formula & symmetry & case & theory & remark & result \\
\hline
zinc-blende boron monophosphide & No. 216 & W interstitial defect, uncharged & DFT-r2SCAN & its structure depends on the supercell's size & shortest W–B interatomic distance 2.09 Å; distance from W to each of its 2nd to 4th closest B neighbours 2.15 Å; W–P distance to the 3 nearest P neighbors 2.42 Å; d(W–P) for the 4th–6th nearest P atoms 2.46 Å \\
c-boron monoarsenide & - & W interstitial defect, uncharged & DFT-HSE06 & from a small supercell, whose images affect the defect strongly & W–B distance to the 4 nearest B neighbors 2.14 Å; longitudinal force constant ΦL(W–B) for the 4 B atoms nearest to W 7.7 eV/Å²; W–As distance to the 6 nearest As neighbors 2.55 Å; longitudinal force constant ΦL(W–As) for the 6 As atoms nearest to W 9.8 eV/Å² \\